DFT results

According to r2SCAN+D3(BJ), LuScCCl2 [P2/m] has a harmonic mean of the directional hole effective masses of 0.885 m₀, a highest Γ-point phonon frequency of the simulation cell of 598.4 cm^-1 and an energy of mixing ΔE_mix (reference states: Lu2CCl2 and Sc2CCl2, both in space group R-3m) of 8.798 meV per atom.
At the GGA-PBEsol level, Cd2BiSbO6 [R-3, no. 148] shows a harmonic mean of the directional hole effective masses of 1.400 m₀, a G_VRH of 61.77 GPa, a VRH Young's modulus of 161.6 GPa, an elastic stiffness coefficient c11 of 257.0 GPa and an elastic stiffness coefficient c12 of 123.8 GPa.
At the LDA level, Zn3SeTe2 [Cc, no. 9] shows a harmonic mean of the directional hole effective masses of 0.201 m₀.
According to AM05, Hg3Zn2S5 [Imm2, no. 44] (remark: doubtful: the gap is so narrow that the bands may be inverted) has a harmonic mean of the directional hole effective masses of 0.123 m₀.
At the r2SCAN+D3(BJ)-ATM level, MgLa2SiO6 [R-3] shows a harmonic mean of the directional hole effective masses of 1.792 m₀.
At the r²SCAN level, Zn2InNO2 [Cmc21] shows a harmonic mean of the directional hole effective masses of 0.350 m₀.
At the r²SCAN level, GaAl4Sb5 [R3m, no. 160] shows a harmonic mean of the directional hole effective masses of 0.164 m₀.
According to BEEF-vdW, SnCdHgZnS4 [Pm] (remark: doubtful) has a harmonic mean of the directional hole effective masses of 0.973 m₀.
According to BEEF-vdW, Zn2SiS4 [Fd-3m, no. 227] has a harmonic mean of the directional hole effective masses of 0.582 m₀, a G_VRH of 29.06 GPa, a VRH Young's modulus of 77.84 GPa, an elastic stiffness coefficient c11 of 100.5 GPa, an elastic stiffness coefficient c12 of 70.91 GPa and an elastic stiffness coefficient c44 of 45.57 GPa.
At the r²SCAN level, La3O4Br [P4/mmm, no. 123] (remark: doubtful) shows a harmonic mean of the directional hole effective masses of 1.927 m₀.
At the LDA level, SrCdSn2O6 [R3] shows a harmonic mean of the directional hole effective masses of 2.534 m₀.
According to HISS, Cu2HgSnTeSe3 [Cm, no. 8] has a harmonic mean of the directional hole effective masses of 0.205 m₀ and an energy of mixing ΔE_mix (reference states: Cu2HgSnTe4 and Cu2HgSnSe4, both in space group I-42m) of 9.698 meV per atom.